DFT results

SrPd3Si [P4/nmm, No. 129], neutral palladium vacancy defect (9-fold site), 40-atom cell by OFR2 → electronic density of states near the Fermi level (within about 0.4 eV) 0.421 states/eV per atom
VSnS4 [P21/c, No. 14], neutral sulfur vacancy defect (next to 1 S and 1 V), 24-atom cell by DFT-PBEsol → electronic density of states near the Fermi level (within about 0.4 eV) 0.469 states/eV per atom, spin polarization near the Fermi level 44.59 %, total spin moment per cell 4.185 μ_B, maximum local spin moment 1.220 μ_B
Hf3Cu [P4/mmm], Ni substituting for Cu, 1 in 8 by DFT-HSE06 → electronic density of states near the Fermi level (within about 0.4 eV) 0.702 states/eV per atom
Au2Ag2In [R3m] by DFT-PBEsol → electronic density of states near the Fermi level (within about 0.4 eV) 0.319 states/eV per atom
NbPdSi [Pnma, No. 62] by optB88-vdW → electronic density of states near the Fermi level (within about 0.4 eV) 0.571 states/eV per atom
Ta6VC7 [R-3m, No. 166] by HISS → electronic density of states near the Fermi level (within about 0.4 eV) 0.272 states/eV per atom
Pd2AgTe4 [I41/amd, No. 141], substitutional selenium impurity at the tellurium site, 1 in 16 by DFT-HSE06 → electronic density of states near the Fermi level (within about 0.4 eV) 0.446 states/eV per atom
Hf2Zr2TaSe10 [P-3m1, No. 164] by rVV10 → electronic density of states near the Fermi level (within about 0.4 eV) 0.253 states/eV per atom
Ni3CuAl4 [Im-3m, No. 229] by DFT-r2SCAN → electronic density of states near the Fermi level (within about 0.4 eV) 0.335 states/eV per atom
Co13Pd [Cm, No. 8] by DFT-HSE06 (remark: doubtful: the run may have ended in a false, metastable or unconverged electronic or spin state) → electronic density of states near the Fermi level (within about 0.4 eV) 0.318 states/eV per atom, spin polarization near the Fermi level -43.42 %, maximum local spin moment 2.152 μ_B
CaRh6As4 [P-6m2] by DFT-HSE06 → electronic density of states near the Fermi level (within about 0.4 eV) 0.348 states/eV per atom
ordered In0.6Ga0.4Te [C2/m, No. 12], neutral antisite tellurium on the indium sublattice (site 2 of 2), 30-atom cell by DFT (LDA) → electronic density of states near the Fermi level (within about 0.4 eV) 0.434 states/eV per atom
SrMgHfZrSb4 [P-1, No. 2] by DFT-r2SCAN (remark: doubtful) → electronic density of states near the Fermi level (within about 0.4 eV) 0.242 states/eV per atom
Mg2Y2Cu [C2/c], neutral Cu-on-Y antisite, 30-atom cell by AM05 → electronic density of states near the Fermi level (within about 0.4 eV) 0.851 states/eV per atom
A15 Mo3Al [Pm-3n, No. 223] by DFT-r2SCAN → electronic density of states near the Fermi level (within about 0.4 eV) 0.418 states/eV per atom
PdAgF4 [C2/c, No. 15] by DFT-PBEsol → electronic density of states near the Fermi level (within about 0.4 eV) 0.446 states/eV per atom
Nb2WAlC2 [P3m1], neutral W vacancy (6-fold site), 48-atom cell by TM → electronic density of states near the Fermi level (within about 0.4 eV) 0.349 states/eV per atom
NbNi2Al [P63/mmc, No. 194], neutral aluminum vacancy defect, 32-atom cell by DFT-HSE06 → electronic density of states near the Fermi level (within about 0.4 eV) 0.410 states/eV per atom
Ti12InSn3 [Pmmm, No. 47], neutral titanium vacancy defect (site 1 of 5), 32-atom cell by DFT-r2SCAN → electronic density of states near the Fermi level (within about 0.4 eV) 1.356 states/eV per atom
Y2RhSi3 [P63/mmc], Lu substituting for Y (next to 12 Si), 1 in 8 by r2SCAN+SOC → electronic density of states near the Fermi level (within about 0.4 eV) 0.289 states/eV per atom
MoPd6Al [P4/mmm, No. 123] by rMS-RPBEl → electronic density of states near the Fermi level (within about 0.4 eV) 0.593 states/eV per atom, spin polarization near the Fermi level 30.66 %, maximum local spin moment 0.838 μ_B
La2CoCuC [P4/mmm, No. 123], neutral cobalt vacancy defect, 30-atom cell by DFT (LDA) → electronic density of states near the Fermi level (within about 0.4 eV) 0.698 states/eV per atom
BaZn3Ga [I4mm, No. 107], neutral barium vacancy defect, 25-atom cell by HSE12s → electronic density of states near the Fermi level (within about 0.4 eV) 0.459 states/eV per atom
Ir3ZnGa2 [P4/mmm, No. 123], substitutional magnesium impurity at the zinc site, 1 in 4 by BEEF-vdW → electronic density of states near the Fermi level (within about 0.4 eV) 0.207 states/eV per atom
C15 CaRh2, substitutional magnesium impurity at the calcium site, 1 in 8 by DFT-PBEsol → electronic density of states near the Fermi level (within about 0.4 eV) 0.991 states/eV per atom
Zr2PbC [P63/mmc, No. 194], neutral lead vacancy defect, 32-atom cell by DFT-HSE06 → electronic density of states near the Fermi level (within about 0.4 eV) 0.386 states/eV per atom
Ba2Mg2Ga [P-1, No. 2], substitutional cadmium impurity at the gallium site, 1 in 6 by DFT-PBEsol → electronic density of states near the Fermi level (within about 0.4 eV) 0.741 states/eV per atom
In3As2Sb [P-3m1, No. 164], neutral copper interstitial, 24-atom cell by mBEEF → electronic density of states near the Fermi level (within about 0.4 eV) 0.425 states/eV per atom
Cr3Au5 [Cmmm] by DFT-HSE06 (remark: not the ground state) → electronic density of states near the Fermi level (within about 0.4 eV) 0.282 states/eV per atom, spin polarization near the Fermi level 6.04 %, maximum local spin moment 4.170 μ_B
YSc2Zn [P4mm, No. 99], neutral scandium vacancy defect (4-fold site), 32-atom cell by DFT-HSE06 → electronic density of states near the Fermi level (within about 0.4 eV) 0.944 states/eV per atom
Mn7CrCo [Fmm2] by DFT-HSE06 → electronic density of states near the Fermi level (within about 0.4 eV) 0.802 states/eV per atom
PdZn7 [Fm-3m], neutral Zn vacancy (next to 2 Pd and 10 Zn), 32-atom cell by vdW-DF2 → electronic density of states near the Fermi level (within about 0.4 eV) 0.263 states/eV per atom